Calculated properties

compound, symmetry, case, theory, remark, result
W2MoS5Se, Cm, "atomically thin sheet, 1 layer thick", PBE+D3(BJ), -, CBM effective mass 0.42 m0
Hg5STe4, Imm2, -, DFT (PBEsol), doubtful, Hill-averaged shear modulus GH 14.22 GPa; polycrystalline Young's modulus (Hill) 38.50 GPa; Poisson's ratio νH in the Hill approximation 0.354; polycrystalline longitudinal sound velocity 2.825 km/s; transverse wave speed cT in a polycrystalline solid 1.344 km/s; Debye characteristic temperature from elastic data 140.9 K